Calculated properties

With r2SCAN meta-GGA, we obtain for the Σ79 (10 7 3)[-111] symmetric tilt grain boundary in bcc Mo a distance from the centre of the largest interstitial void to the nearest atomic nucleus of 2.13 Å.
With r2SCAN meta-GGA, we obtain for the Σ35 (513)[11-2] symmetric tilt grain boundary in fcc Rh a distance from the centre of the largest interstitial void to the nearest atomic nucleus of 2.01 Å.
With r2SCAN meta-GGA, we obtain for the Σ3 (110) twist grain boundary in diamond-cubic C a distance from the centre of the largest interstitial void to the nearest atomic nucleus of 1.76 Å.
Calculations on the Σ9 (110) twist grain boundary in bcc Ta with r2SCAN meta-GGA yield a distance from the centre of the largest interstitial void to the nearest atomic nucleus of 1.94 Å.
With r2SCAN meta-GGA, we obtain for the Σ9 (552)/(-1-12)[1-10] asymmetric tilt grain boundary in fcc Al a distance from the centre of the largest interstitial void to the nearest atomic nucleus of 2.19 Å.
With r2SCAN meta-GGA, we obtain for the Σ13 (320)[001] symmetric tilt grain boundary in fcc Cu a distance from the centre of the largest interstitial void to the nearest atomic nucleus of 1.97 Å.
With r2SCAN meta-GGA, we obtain for the asymmetric 70.5° tilt grain boundary about [110], (0 0 1)/(-2 2 1) in CsCl-type NiAl a largest interstitial site radius, center to nearest nucleus of 2.06 Å.
Calculations on the Σ41 (910)[001] symmetric tilt grain boundary in bcc W with r2SCAN meta-GGA (remark: may depend on the cell's size) yield a distance from the centre of the largest interstitial void to the nearest atomic nucleus of 2.38 Å.
Calculations on the (10-14) twin boundary of WC (WC structure) with r2SCAN meta-GGA yield a distance from the centre of the largest interstitial void to the nearest atomic nucleus of 1.96 Å.
Calculations on the fcc Ir Σ51(117)[1-10] STGB with r2SCAN meta-GGA yield a distance from the centre of the largest interstitial void to the nearest atomic nucleus of 2.14 Å.